compound & space group & theory & result \\
\hline
CrSnAsO₆ & P4₂nm & r2SCAN+U & net magnetization 0.00 μB/atom \\
ordered Hf₀.₂₅Ti₀.₇₅Ir & I4/mmm & r2SCAN & ρ 14.61 g/cm3; energy above the convex hull of competing phases 73 meV/atom; cohesion energy 7.03 eV per atom; density of states at the Fermi energy 0.92 per eV per atom \\